Calculated properties

formula, symmetry, functional, computed band gap [eV]
BiScO₄, "P2/c, monoclinic", r2SCAN meta-GGA, 1.56